First-principles data

Formula	Symmetry	Case	Theory	Remark	Result
BiScO4 (bismuth scandium oxide)	Cmmm, No. 65	H_i	HSE	-	(+/0) donor level above the valence band 1.74 eV; (+/0) donor level below the conduction band 0.01 eV
RbLaW2O8	C2/m	O vacancy, site 4i at 0.49 0 0.65	DD-RSH-CAM	further charges may be stable	(2+/+) double donor level above the valence band 4.04 eV; (2+/+) double donor level below the conduction band 2.66 eV; (+/0) donor level above the valence band 4.41 eV; (+/0) donor level below the conduction band 2.29 eV; (0/2-) transition level above the valence band 5.71 eV; (0/2-) transition level below the conduction band 0.99 eV
hafnon (hafnium(IV) silicate)	-	Al_Si	r²SCAN	-	(0/-) acceptor level above the valence band 0.15 eV
M-YTaO4	C2/c	interstitial O	r²SCAN with HSE06 band edges	-	(2+/+) double donor level above the valence band 0.55 eV; (2+/+) double donor level below the conduction band 5.17 eV; (+/0) donor level above the valence band 0.90 eV; (+/0) donor level below the conduction band 4.82 eV; (0/2-) transition level above the valence band 2.79 eV; (0/2-) transition level below the conduction band 2.93 eV
Cu2CdSnSe3S	Cm, No. 8	Li_Cd	r²SCAN with HSE06 band edges	-	(0/-) acceptor level above the valence band 0.04 eV; (0/-) acceptor level below the conduction band 0.70 eV
β-trisilicon tetranitride	-	Ir_Si	r²SCAN with HSE06 band edges	-	(2+/+) double donor level above the valence band 0.10 eV; (2+/+) double donor level below the conduction band 5.67 eV; (+/0) donor level above the valence band 1.79 eV; (+/0) donor level below the conduction band 3.98 eV; (0/-) acceptor level above the valence band 2.91 eV; (0/-) acceptor level below the conduction band 2.86 eV
PtSiSb	Pbca	Se on Sb's site	DD-RSH-CAM	-	(+/0) donor level above the valence band 0.16 eV; (+/0) donor level below the conduction band 0.00 eV
2H-tungsten(IV) sulfide	P63/mmc, No. 194	(N_S + V_W) complex	r²SCAN	-	(0/-) acceptor level above the valence band 0.00 eV; (-/2-) double acceptor level above the valence band 0.45 eV
tin(II) oxide carbodiimide	Pccn, No. 56	N_Sn	HSE	-	(0/-) acceptor level above the valence band 0.01 eV; (0/-) acceptor level below the conduction band 1.98 eV
tetradymite Bi2Te2S	-	Sn_Bi	r²SCAN+rVV10 with HSE06 band edges	further charges may be stable	(+/-) transition level above the valence band 0.39 eV; (+/-) transition level below the conduction band 0.39 eV
I-copper tungsten sulfide	-	S_i	r²SCAN+rVV10 with HSE06 band edges	-	(+/0) donor level above the valence band 0.48 eV; (+/0) donor level below the conduction band 1.85 eV; (0/-) acceptor level above the valence band 2.32 eV; (0/-) acceptor level below the conduction band 0.01 eV
CuAl3As2Se2	P-4m2, No. 115	Mg_Al, Wyckoff position 2f (0.5, 0.5, 0.25)	HSE	-	(0/-) acceptor level above the valence band 0.14 eV; (0/-) acceptor level below the conduction band 1.89 eV
BeGeN2	Pna21, No. 33	V_Ge	r²SCAN with HSE06 band edges	further charges may be stable	(+/-) transition level above the valence band 1.80 eV; (+/-) transition level below the conduction band 3.23 eV; (-/2-) double acceptor level above the valence band 2.54 eV; (-/2-) double acceptor level below the conduction band 2.49 eV; (3-/4-) transition level above the valence band 3.71 eV; (3-/4-) transition level below the conduction band 1.32 eV
Rb4Th2(P2Se6)3	P-1, No. 2	V_Se, 2i Wyckoff site with reduced coordinates (0.27, 0.03, 0.98)	HSE	From another starting structure this defect rearranged the whole cell, so a lower form exists, its energies are upper limits, and its levels may be wrong	(+/0) donor level above the valence band 0.16 eV; (+/0) donor level below the conduction band 2.17 eV
cubic KY3F10	-	O_F, Wyckoff site 32f, x = 0.39, y = 0.39, z = 0.39	r²SCAN with HSE06 band edges	-	(0/-) acceptor level above the valence band 3.51 eV; (0/-) acceptor level below the conduction band 5.65 eV
CsKZrS3 (cesium potassium zirconium sulfide)	C2/c, No. 15	Nb_Zr	r²SCAN+rVV10 with HSE06 band edges	-	(+/0) donor level above the valence band 1.69 eV; (+/0) donor level below the conduction band 1.31 eV; (0/-) acceptor level above the valence band 2.55 eV; (0/-) acceptor level below the conduction band 0.45 eV